Simulation summary

Sr2Cu4InSn3 (P-4m2); r2SCAN meta-GGA; wavelength at the reflectance minimum 420 nm; reflectivity at the bottom of the spectral dip 38 %
Ru2Sc3 (I4/mmm); r2SCAN meta-GGA; wavelength at the reflectance minimum 420 nm; reflectivity at the bottom of the spectral dip 39 %
Hf3TiC2As2 (P3m1); r2SCAN meta-GGA; wavelength at the reflectance minimum 440 nm; reflectivity at the bottom of the spectral dip 40 %
Cu3La4Ru (P4/mmm); r2SCAN meta-GGA; wavelength at the reflectance minimum 740 nm; reflectivity at the bottom of the spectral dip 48 %
AuC3Ti4 (P6_3/mmc); r2SCAN meta-GGA; wavelength at the reflectance minimum 510 nm; reflectivity at the bottom of the spectral dip 41 %
Ca2NiRhZn (Imm2); r2SCAN meta-GGA; wavelength at the reflectance minimum 440 nm; reflectivity at the bottom of the spectral dip 47 %
Ge4La3Pd2Pt2 (Immm); r2SCAN meta-GGA; wavelength at the reflectance minimum 400 nm; reflectivity at the bottom of the spectral dip 36 %
Ti6GaAl (P-6m2); r2SCAN meta-GGA; wavelength at the reflectance minimum 410 nm; reflectivity at the bottom of the spectral dip 52 %
Ni4Al3Si (R3); r2SCAN meta-GGA; wavelength at the reflectance minimum 650 nm; reflectivity at the bottom of the spectral dip 44 %
Au4CaMgSc2 (R-3m); r2SCAN meta-GGA; wavelength at the reflectance minimum 460 nm; reflectivity at the bottom of the spectral dip 42 %
InPdTe (F-43m); r2SCAN meta-GGA; wavelength at the reflectance minimum 400 nm; reflectivity at the bottom of the spectral dip 44 %
AgLa2Pt4Zn3 (P-4m2); r2SCAN meta-GGA; wavelength at the reflectance minimum 500 nm; reflectivity at the bottom of the spectral dip 43 %
Sc8PTe3Se3 (R-3m); r2SCAN meta-GGA; wavelength at the reflectance minimum 450 nm; reflectivity at the bottom of the spectral dip 25 %
Cu3Ga5Y2 (Ibam); r2SCAN meta-GGA; wavelength at the reflectance minimum 620 nm; reflectivity at the bottom of the spectral dip 48 %
IrO6Sr2Ti (Fm-3m); r2SCAN meta-GGA; wavelength at the reflectance minimum 480 nm; reflectivity at the bottom of the spectral dip 23 %
CaGaMgPt (Amm2); r2SCAN meta-GGA; wavelength at the reflectance minimum 520 nm; reflectivity at the bottom of the spectral dip 47 %